First-principles data

When P$\bar{3}$m1 Co$_2$AlSi$_2$(11$\bar{2}$0)/P6$_3$mc CdS(11$\bar{2}$0) is calculated with r²SCAN+rVV10, the closest atomic contact across the interface is 2.27 angstrom and the interfacial dipole energy is 0.612 eV.
We ran r²SCAN+rVV10 with HSE06 band edges on Pm$\bar{3}$m SrTiO$_3$(110) on top of I$\bar{4}$2d CuBSe$_2$(101), coincidence cell 2 and found that its valence band offset ΔE$_v$ (positive if lower in CuBSe$_2$) is -2.71 eV and its conduction band offset ΔE$_c$ (positive if lower in CuBSe$_2$) is -1.72 eV.
We ran r²SCAN+rVV10 with HSE06 band edges on Pnma Sn$_2$S$_3$(001) on top of C2 BaTi$_2$O$_5$(10$\bar{1}$) and found that its valence band offset ΔE$_v$ (positive if lower in BaTi$_2$O$_5$) is 2.51 eV and its conduction band offset ΔE$_c$ (positive if lower in BaTi$_2$O$_5$) is 0.161 eV.
We ran r²SCAN+rVV10 with HSE06 band edges on R$\bar{3}$m KPrS$_2$(10$\bar{1}$4) on top of P6$_3$/mmc BN(0001) (remark: 4f levels left out) and found that its valence band offset ΔE$_v$ (positive if lower in BN) is 1.42 eV and its conduction band offset ΔE$_c$ (positive if lower in BN) is -1.02 eV.
When Hf3Ta on amorphous ZrO2 is calculated with r²SCAN with HSE06 band edges (remark: a learned potential made the glass; doubtful), the p-type Schottky barrier height is 4.23 eV.
We ran HSE06 + SOC on Zn0.6875Cd0.3125Te/Hg0.375Cd0.625Se on ZnTe(001) and found that its conduction band offset ΔE$_c$ (positive if lower in Zn$_{0.6875}$Cd$_{0.3125}$Te) is -1.55 eV, its valence band offset ΔE$_v$ (positive if lower in Hg$_{0.375}$Cd$_{0.625}$Se) is 0.585 eV, its calculated band gap E$_g$ of Zn$_{0.6875}$Cd$_{0.3125}$Te is 1.66 eV and its calculated band gap E$_g$ of Hg$_{0.375}$Cd$_{0.625}$Se is 0.698 eV.
We ran r²SCAN+rVV10 on F$\bar{4}$3m CdSe(110)/I4/mmm Ba$_2$ZrO$_4$(001) and found that its work per unit area to separate the interface into two free surfaces is 0.576 J m⁻², its closest atomic contact across the interface is 2.18 angstrom and its interfacial dipole energy is 2.06 eV.
When Ibam Ba$_2$ZnAs$_2$(010)/P4$_2$/mnm SnO$_2$(100), coincidence cell 2 is calculated with r²SCAN+rVV10, the work per unit area to separate the interface into two free surfaces is 1.03 J m⁻², the closest atomic contact across the interface is 2.55 angstrom and the interfacial dipole energy is -3.05 eV.
We ran r²SCAN+rVV10 with HSE06 band edges on Fm-3m Al(111) on Fm-3m Rb2Se(111) (remark: this method failed a lab check: a barrier's change between two metals on one substrate) and found that its n-type Schottky barrier height is 0.0891 eV and its p-type Schottky barrier height is 2.54 eV.
We ran r²SCAN+rVV10 with HSE06 band edges on C2/m BaBiO$_3$(20$\bar{1}$) on top of P$\bar{3}$m1 MgCl$_2$(0001) and found that its valence band offset ΔE$_v$ (positive if lower in MgCl$_2$) is 5.17 eV and its conduction band offset ΔE$_c$ (positive if lower in MgCl$_2$) is -1.24 eV.
We ran r²SCAN+rVV10 on Cmcm BaPd(111)/R$\bar{3}$m Sb(0001) and found that its work per unit area to separate the interface into two free surfaces is 1.03 J m⁻², its closest atomic contact across the interface is 2.60 angstrom and its contact potential across the interface is -1.57 eV.
When Cu$_{23}$Ag$_{17}$(01$\bar{1}$) (No. 1) is calculated with r2SCAN meta-GGA, the surface formation energy is 1.22 J m⁻².
We ran r²SCAN+rVV10 on I4$_1$/amd Sn(100)/C2/m CuAl(11$\bar{2}$), coincidence cell 3 and found that its work per unit area to separate the interface into two free surfaces is 1.58 J m⁻², its closest atomic contact across the interface is 2.58 angstrom and its contact potential across the interface is -0.308 eV.
We ran r²SCAN+rVV10 on Im$\bar{3}$m Ta(100)/P$\bar{3}$m1 SrMg$_2$Bi$_2$(10$\bar{1}$1), coincidence cell 3 (remark: this method failed a lab check: work of separation) and found that its work per unit area to separate the interface into two free surfaces is 1.53 J m⁻².
When Pm$\bar{3}$m TiRu(100)/R$\bar{3}$m CaGa$_2$As$_2$(11$\bar{2}$0) is calculated with r²SCAN+rVV10, the closest atomic contact across the interface is 2.45 angstrom and the interfacial dipole energy is 0.104 eV.
When Immm CsS(011) on top of I4$_1$22 CdAs$_2$(100) is calculated with r²SCAN+rVV10 with HSE06 band edges, the valence band offset ΔE$_v$ (positive if lower in CdAs$_2$) is -0.489 eV and the conduction band offset ΔE$_c$ (positive if lower in CdAs$_2$) is 1.30 eV.
We ran r²SCAN+rVV10 on P6$_3$/mmc Ti$_2$AlN(0001)/R$\bar{3}$m Ba$_3$V$_2$O$_8$(0001) (remark: this method failed a lab check: work of separation) and found that its work per unit area to separate the interface into two free surfaces is 1.30 J m⁻².
When I-42d CuGaS2(110) on Fm-3m Xe(110) is calculated with r²SCAN+rVV10, the work per unit area to separate the interface into two free surfaces is 0.121 J m⁻², the closest atomic contact across the interface is 3.79 angstrom and the interfacial dipole energy is 0.165 eV.
When F$\bar{4}$3m BeTe(110)/P6$_3$/mmc WSe$_2$(0001) is calculated with r²SCAN+rVV10, the work per unit area to separate the interface into two free surfaces is 0.219 J m⁻², the closest atomic contact across the interface is 3.69 angstrom and the interfacial dipole energy is -0.0818 eV.
We ran HSE06 + SOC on the junction between InP and In$_{0.375}$Al$_{0.4375}$Ga$_{0.1875}$As on InP(001) and found that its conduction band offset ΔE$_c$ (positive if lower in InP) is 0.158 eV, its valence band offset ΔE$_v$ (positive if lower in In$_{0.375}$Al$_{0.4375}$Ga$_{0.1875}$As) is -0.266 eV, its calculated band gap E$_g$ of InP is 1.38 eV and its calculated band gap E$_g$ of In$_{0.375}$Al$_{0.4375}$Ga$_{0.1875}$As is 1.28 eV.
When I4/mcm CoSn$_2$(101)/P6$_3$mc AlN(10$\bar{1}$0), coincidence cell 3 is calculated with r²SCAN+rVV10 (remark: this method failed a lab check: work of separation), the work per unit area to separate the interface into two free surfaces is 1.43 J m⁻².
We ran r²SCAN+rVV10 with HSE06 band edges on I-4 Cu2ZnSnSe4(100) on I-42d ZnGeAs2(100) and found that its valence band offset ΔE$_v$ (positive if lower in ZnGeAs$_2$) is -0.214 eV and its conduction band offset ΔE$_c$ (positive if lower in ZnGeAs$_2$) is -0.472 eV.
We ran r²SCAN+rVV10 with HSE06 band edges on P$\bar{4}$m2 AlInP$_2$(001) [zincblende (100)] on top of I$\bar{4}$ Cu$_2$ZnSnS$_4$(001), coincidence cell 2 and found that its valence band offset ΔE$_v$ (positive if lower in Cu$_2$ZnSnS$_4$) is -0.204 eV and its conduction band offset ΔE$_c$ (positive if lower in Cu$_2$ZnSnS$_4$) is 0.653 eV.
We ran r2SCAN meta-GGA on a Ta$_3$V/a-HfO$_2$ gate stack (remark: a learned potential made the glass; this method failed a lab check: effective work function on HfO₂) and found that its metal gate effective work function is 3.61 eV.